Calculated properties

Within r²SCAN, Ni2RhGe (P4/mmm) is found to have a density of electronic states at ε<sub>F</sub> of 0.51 per eV per atom.
LiRaPo<sub>2</sub> (P4/nmm) was studied in r2SCAN+rVV10, where its imaginary part of the interband dielectric function at 3 eV equals 2.3 and its imaginary part of the interband dielectric function at 5 eV equals 9.4.
Within r²SCAN, ScWMn (Imma) is found to have a density of electronic states at ε<sub>F</sub> of 0.78 per eV per atom.
Cu<sub>3</sub>Nb(PO<sub>4</sub>)<sub>4</sub> (Pm) was studied in r²SCAN, where its heat of formation equals -1.95 eV atom⁻¹.
Within HSE06, Co<sub>3</sub>Ir (I4/mmm) is found to have a computed electronic band gap of 0.00 eV.
Within r2SCAN + spin-orbit coupling, C16H18N2O (P-1) is found to have a spin-orbit-induced spin splitting in the valence band of 0.00 meV, a coefficient α of the SOC-induced valence-band spin splitting of 0.00 eV Å, a spin splitting Δ<sub>CB</sub> of 0.00 meV and a conduction-band spin-splitting coefficient α of 0.00 eV Å.
InRh<sub>2</sub>Te<sub>3</sub> (P-3m1) was studied in r²SCAN, where its unscreened Drude ħω_p equals 3.01 eV, its lowest principal unscreened plasma frequency equals 2.35 eV, its lowest plasmon excitation energy equals 17.37 eV, its solar absorptance at zero transmittance equals 44 %, its T<sub>lum</sub> (film thickness 10 nm) equals 24 % and its energy width ΔE of the hyperbolic window equals 0.00 eV.
The 121Sb Mössbauer resonance in SrPdCuSb<sub>2</sub> (I-4m2) was studied in r²SCAN, where its isomer shift at Sb nuclei (InSb standard) equals 0.84 mm/s, its electric quadrupole interaction parameter eQV_zz for antimony equals -9.85 mm/s, its electric field gradient (EFG) V<sub>zz</sub> at antimony nuclei equals 22.5 ×10²¹ V/m² and its asymmetry parameter η of the Sb EFG tensor equals 0.01.
Within r²SCAN, Mg<sub>4</sub>Ni<sub>3</sub>Cu (P4/mmm) is found to have a density of electronic states at ε<sub>F</sub> of 0.42 per eV per atom.
BiSc<sub>5</sub>Se<sub>4</sub> (Immm) was studied in r²SCAN, where its number of electrons in occupied 4p states per Se atom equals 4.8 and its occupied Se 4p band center relative to the Fermi level equals -5.23 eV.
Within r2SCAN+rVV10, LiSrGdTe3 (Cmcm) is found to have an electron effective mass m<sub>e</sub>* along the a direction of 0.33 mₑ, an electron effective mass along [010] of 0.61 mₑ and a c-axis electron effective mass of 0.92 mₑ.
Within r²SCAN, YAg<sub>3</sub>Sc<sub>2</sub>Se<sub>6</sub> (C2/m) is found to have a m<sub>e</sub>* of 1.20 mₑ.
zinc manganite (I4<sub>1</sub>/a) was studied in r2SCAN+U, where its m*<sub>DOS</sub> (electrons) equals 2.5 mₑ, its effective density of states in the conduction band at 300 K equals 9.7e+19 cm^-3, its energy separation to the next conduction band of the same spin equals 0.30 eV, its hole effective mass m<sub>p</sub>* equals 2.5 mₑ, its valence band DOS mass equals 8.2 mₑ and its effective DOS N<sub>v</sub> (T = 300 K) equals 5.9e+20 cm^-3.
Mg<sub>2</sub>Co<sub>3</sub>Ga<sub>4</sub> (Fmmm) was studied in r²SCAN, where its heat of formation equals -0.14 eV atom⁻¹.
SbAs2P (Pm) was studied in r2SCAN+rVV10, where its mean Bader basin volume V<sub>Bader</sub> of Sb equals 25.7 Å3, its mean Bader basin volume V<sub>Bader</sub> of As equals 23.0 Å3 and its mean Bader basin volume V<sub>Bader</sub> of P equals 23.6 Å3.
Ti<sub>5</sub>P<sub>3</sub> (P6<sub>3</sub>/mcm) was studied in r²SCAN, where its optical dielectric constant (real part, 633 nm) equals -4.1 and its ε<sub>2</sub> at 633 nm equals 21.
Within r²SCAN, Fe<sub>4</sub>CoRh (C2/m) is found to have an electric field gradient (EFG) V<sub>zz</sub> at cobalt nuclei of -0.56 ×10²¹ V/m², an asymmetry parameter η of the Co EFG tensor of 0.59, a magnitude of C<sub>Q</sub>(Co) of 5.71 MHz, a Co NQR frequency ν<sub>NQR</sub> (highest line) of 1.18 MHz, an electric field gradient (EFG) V<sub>zz</sub> at rhodium nuclei of 0.47 ×10²¹ V/m² and an asymmetry parameter η of the Rh EFG tensor of 0.21.
Within r²SCAN, PrRuSn (Pnma) is found to have a number of electrons in occupied 5d states per Pr atom of 2.3, an occupied Pr 5d band center relative to the Fermi level of -2.00 eV, a number of electrons in occupied 4d states per Ru atom of 7.5, an occupied Ru 4d band center relative to the Fermi level of -1.75 eV, a number of electrons in occupied 5s states per Sn atom of 1.3 and an occupied Sn 5s band center relative to the Fermi level of -7.74 eV.
Within r2SCAN+rVV10, C<sub>28</sub>H<sub>28</sub>N<sub>2</sub>O<sub>4</sub> (P-1) is found to have a number of electrons in occupied 2p states per C atom of 2.8, a VBM-referenced center of mass of the occupied C 2p partial DOS of -5.29 eV, a number of electrons in occupied 1s states per H atom of 0.7, a VBM-referenced center of mass of the occupied H 1s partial DOS of -5.97 eV, a number of electrons in occupied 2p states per O atom of 4.4 and a VBM-referenced center of mass of the occupied O 2p partial DOS of -5.11 eV.
SrPt<sub>2</sub>Bi<sub>2</sub> (P4/nmm) was studied in r2SCAN+rVV10, where its NN Pt–Bi separation equals 2.68 Å and its NN Sr–Pt separation equals 3.49 Å.
BaMgAu<sub>2</sub>Sn (I-4m2) was studied in r²SCAN, where its number of electrons in occupied 5p states per Ba atom equals 6.0, its occupied Ba 5p band center relative to the Fermi level equals -13.74 eV, its number of electrons in occupied 5d states per Au atom equals 9.8, its occupied Au 5d band center relative to the Fermi level equals -4.76 eV, its number of electrons in occupied 5s states per Sn atom equals 1.7 and its occupied Sn 5s band center relative to the Fermi level equals -7.30 eV.
Within r²SCAN, Cs3RbNa2Bi2 (P3m1) is found to have a r²SCAN bandgap excluding SOC of 0.48 eV.
YScCu<sub>2</sub>Ga<sub>2</sub> (P-3m1) was studied in r²SCAN, where its bare plasma frequency ω<sub>pl</sub> equals 4.07 eV, its r.m.s. Fermi speed equals 5.72 ×10⁵ m/s, its bulk resistivity × electron mean free path equals 18.0 ×10⁻¹⁶ Ω m², its ω<sub>p</sub>,min equals 3.88 eV, its maximum Drude plasma frequency equals 4.16 eV and its best-axis ρλ equals 17.6 ×10⁻¹⁶ Ω m².
Within r²SCAN, MnAu2Zn8 (Immm) is found to have a density of electronic states at ε<sub>F</sub> of 0.28 per eV per atom.